| Formula | Symmetry | System | Functional | Remark | Result |
|---|---|---|---|---|---|
| SbSeCl | R-3m | 2D slab, 2-layer stack | HSE06+D3 | - | ionization energy 6.24 eV |
| Al6P5Sb | C2 | - | r²SCAN+SOC | - | computed widest gap in the density of states around E$_{F}$ 1.386 eV; computed HOMO-LUMO energy gap ΔE$_{HL}$ 1.386 eV |
| Ti$_{2}$MoAl | P4/mmm | neutral titanium vacancy, 32-atom supercell | r2SCAN meta-GGA | - | mean radial shift ⟨Δr⟩ of the defect's first neighbours (negative if inward) -0.063 angstrom; maximum host-atom displacement Δr$_{max}$ 0.132 angstrom |
| Ruddlesden-Popper Ba$_{2}$SnO$_{4}$ | - | arsenic substitutional on oxygen (next to 1 Sn), sublattice concentration 1/20 | r2SCAN meta-GGA | - | substitutional energy 6.20 eV |
| MnFeGa (110) | I4mm | film thickness 5.5 Å | PET-OMat-S (machine-learned potential) | - | surface energy σ 1.76 J/m² |
| MoW$_{2}$VSe$_{5}$Te$_{3}$ | Pm | - | r²SCAN+D3(BJ) | - | density ρ 7.997 g/cm^3; mean distance to the closest neighbouring atom 2.554 angstrom; a-axis lattice constant 5.872 angstrom; b 3.392 angstrom; length of lattice vector c 13.47 angstrom; conventional unit-cell parameter β 90.35 degrees |
| Hg$_{2}$TeO$_{4}$ | P2/c | - | rev-vdW-DF2 | - | conduction-band effective mass 0.20 m₀ |
| Co$_{3}$Rh$_{2}$NiAl$_{6}$ | Immm | - | r2SCAN meta-GGA | doubtful: it includes the strain energy of another functional's geometry | energy relative to the composition-weighted average of Rh$_{5}$NiAl$_{6}$ and Co$_{5}$NiAl$_{6}$ in their Immm forms 27.59 meV/atom |
| Li$_{2}$TlMnBr$_{6}$ | P-1 | neutral bromine vacancy (site 3 of 3), 30-atom supercell | WC | - | net spin magnetization integrated over the cell 13 μ_B; max. atomic spin moment m$_{s}$ 4.333 μ_B |
| CoPt2Cu2 | R3m | - | DFT (PBEsol) | - | DOS within ~0.2 eV of E$_{F}$ 0.774 states/eV per atom; spin polarization near the Fermi level -53.35 %; Hill-averaged shear modulus G$_{H}$ 90.24 GPa; Hill-averaged Young's modulus 238.8 GPa; elastic constant C$_{11}$ 394.7 GPa; elastic constant C$_{12}$ 158.9 GPa |
| Nb$_{10}$SeO$_{3}$ | Amm2 | - | r²SCAN+D3(BJ) | doubtful: the cell and its end members may not have kept one structure | energy relative to the composition-weighted average of Nb$_{5}$O$_{2}$ and Nb$_{5}$Se$_{2}$ in their I4/mmm forms 61.30 meV/atom |
| tetragonal Gd$_{2}$Mo$_{3}$O$_{12}$ | - | chlorine substitutional on oxygen (site 3 of 4), sublattice concentration 1/24 | r2SCAN meta-GGA | - | net spin magnetization integrated over the cell 29 μ_B; max. atomic spin moment m$_{s}$ 6.757 μ_B |
| NaAcTe$_{2}$ | - | (11-20) thin film, ~9 Å thick ({110} of the parent cubic lattice) | HSEsol | - | ionization energy 4.91 eV |
| Ca3AgGa3Sn2 | P-62m | - | MACE-MPA-0 (machine-learned potential) | - | elastic constant C$_{44}$ 25.79 GPa; ν$_{H}$ 0.289; longitudinal wave velocity of the polycrystalline aggregate 3.656 km/s; shear sound speed (polycrystalline) 1.990 km/s; Debye temperature (elastic) 228.4 K |
| La3MnAlS7 | P63, hexagonal | lutetium dopant on a lanthanum site, substitution level 1/6 | HSEsol | not the ground state | computed widest gap in the density of states around E$_{F}$ 2.591 eV; computed HOMO-LUMO energy gap ΔE$_{HL}$ 2.591 eV; net spin magnetization integrated over the cell 10 μ_B; max. atomic spin moment m$_{s}$ 4.477 μ_B |
| HfAsP (100) | P4/nmm | film thickness 10.7 Å | HSE06 hybrid DFT | doubtful | E$_{vac}$ − E$_{F}$ 4.44 eV |
| TiTaMo$_{2}$ | Cmcm | - | DFT (PBEsol) | - | volume per atom 15.8 Å3/atom |
| BaLaAlS$_{4}$ | P2$_{1}$/m | zirconium substitutional on lanthanum, sublattice concentration 1/4 | DFT (PBEsol) | doubtful | net spin magnetization integrated over the cell 0.556 μ_B; max. atomic spin moment m$_{s}$ 0.251 μ_B |
| Ag$_{12}$Zn$_{3}$Al | P4/mmm | - | DFT-LDA | - | DOS within ~0.4 eV of E$_{F}$ 0.295 states/eV per atom |
| Y$_{6}$MnSn$_{2}$ | P-62m | - | HISS | - | DOS within ~0.2 eV of E$_{F}$ 0.412 states/eV per atom; spin polarization near the Fermi level -69.78 %; max. atomic spin moment m$_{s}$ 4.553 μ_B |
| Ta$_{4}$NiP (101) | P4/mcc | film thickness 3.8 Å | DFT (PBEsol) | - | E$_{vac}$ − E$_{F}$ 4.14 eV |
| GeSi$_{7}$C$_{2}$ | Cm | - | HSE06 hybrid DFT | - | DOS within ~0.4 eV of E$_{F}$ 0.038 states/eV per atom |
| Ag5Cu4 | I4/mmm | Ni substituting for Cu (8-fold site), 12.5% Ni | HSEsol | - | DOS within ~0.4 eV of E$_{F}$ 0.255 states/eV per atom |
| Rb$_{2}$KAt$_{3}$ | P-3m1 | neutral astatine vacancy (next to 3 K and 3 Rb), 24 atoms per supercell, pure elements as reference | HSE06 hybrid DFT | doubtful: it includes the strain energy of another functional's geometry | energy of formation 3.86 eV |
| Ni$_{3}$RuCo$_{4}$Si$_{3}$Ge | Pm | - | DFT (PBEsol) | - | magnetization M 0.04 Bohr magnetons per atom |
| Mo$_{6}$IrCu | Pm-3 | lithium substitutional on copper, sublattice concentration 1/4 | GAM | - | substitutional energy 1.14 eV |
| MgYNiCu (110) | F-43m | film thickness 4.6 Å | r²SCAN+rVV10 | - | surface energy σ 1.18 J/m² |
| CdZn$_{4}$S$_{3}$Te$_{2}$ | Imm2 | - | HSE06 hybrid DFT | - | computed E$_{g}$^dir 1.697 eV |
| La6NbO12 | R-3 | Se substituting for O (next to 4 La), 8.33% Se | OFR2 | - | DOS within ~0.4 eV of E$_{F}$ 0.231 states/eV per atom |
| MoCo$_{2}$ (001) | Cmcm | film thickness 8.2 Å | HSE06 hybrid DFT | doubtful: it includes the strain energy of another functional's geometry | surface energy σ 0.38 J/m² |
| Ca$_{4}$BiTe$_{2}$I | I4/mmm | - | HSE06 hybrid DFT | - | computed E$_{g}$^dir 1.743 eV |
| MgPd5Ga2 | I4/mmm | neutral Pd vacancy (next to 4 Ga, 2 Mg and 6 Pd), 32-atom cell, from the pure elements | PET-MAD-S 1.6 (machine-learned potential) | - | energy of formation 1.34 eV |